{"compound": "Cs2AlBS4", "space_group": "P2/c, No. 13", "method": "r²SCAN+rVV10", "magnetization M [μ_B/atom]": 0.00}
{"compound": "RbNaH2", "space_group": "R-3m, No. 166", "method": "r²SCAN+rVV10", "magnetization M [μ_B/atom]": 0.00}
{"compound": "Zn3O2(OH)2", "space_group": "P-3m1, No. 164", "method": "r²SCAN", "magnetization M [μ_B/atom]": 0.00}
{"compound": "SnPo", "space_group": "P-3m1, No. 164", "method": "r²SCAN+rVV10", "magnetization M [μ_B/atom]": 0.00}
{"compound": "CuSe", "space_group": "Cmcm", "method": "r²SCAN+rVV10", "magnetization M [μ_B/atom]": 0.00}
{"compound": "NbWO5Cl", "space_group": "Pm, No. 6", "method": "r²SCAN+rVV10", "magnetization M [μ_B/atom]": 0.00}
{"compound": "Y4CdCl12", "space_group": "C2/m, No. 12", "method": "r²SCAN+rVV10", "magnetization M [μ_B/atom]": 0.00}
{"compound": "CaGaBr3", "space_group": "R3c, No. 161", "method": "optB86b-vdW", "magnetization M [μ_B/atom]": 0.00}
{"compound": "KMnSb", "space_group": "P4/nmm, No. 129", "method": "r²SCAN", "magnetization M [μ_B/atom]": 0.00}
{"compound": "Li2Si3B2O10", "space_group": "Fdd2, No. 43", "method": "r²SCAN", "magnetization M [μ_B/atom]": 0.00}
{"compound": "Li5Si3B5O16", "space_group": "P-4", "method": "r²SCAN", "magnetization M [μ_B/atom]": 0.00}
{"compound": "Cs2Pd3H2", "space_group": "R-3m, No. 166", "method": "r²SCAN", "magnetization M [μ_B/atom]": 0.00}
{"compound": "Li2Pt3B", "space_group": "P4332", "method": "r²SCAN", "magnetization M [μ_B/atom]": 0.00}
{"compound": "KTaF6", "space_group": "P4_2/mcm, No. 132", "method": "r²SCAN+rVV10", "magnetization M [μ_B/atom]": 0.00}
{"compound": "ScFeIr6", "space_group": "P4/mmm, No. 123", "method": "r²SCAN", "magnetization M [μ_B/atom]": 0.00}
{"compound": "KLuF4", "space_group": "Pmma, No. 51", "method": "r²SCAN", "magnetization M [μ_B/atom]": 0.00}
{"compound": "CaTi(BO3)2", "space_group": "R-3", "method": "r²SCAN", "magnetization M [μ_B/atom]": 0.00}
{"compound": "Li3IrSn", "space_group": "R3m, No. 160", "method": "r²SCAN", "magnetization M [μ_B/atom]": 0.00}
{"compound": "CaZnAl", "space_group": "Pnma, No. 62", "method": "r²SCAN", "magnetization M [μ_B/atom]": 0.00}
{"compound": "BaSbO3", "space_group": "P-1, No. 2", "method": "r²SCAN", "magnetization M [μ_B/atom]": 0.00}
{"compound": "Ga2SiHSe2", "space_group": "P-3m1", "method": "r²SCAN+rVV10", "magnetization M [μ_B/atom]": 0.00}
{"compound": "CaScGe", "space_group": "P4/nmm", "method": "r²SCAN+rVV10", "magnetization M [μ_B/atom]": 0.33}
{"compound": "Ba3Pt3Si", "space_group": "P-62m, No. 189", "method": "r²SCAN", "magnetization M [μ_B/atom]": 0.00}
{"compound": "SrPtP", "space_group": "P-6m2", "method": "r²SCAN", "magnetization M [μ_B/atom]": 0.00}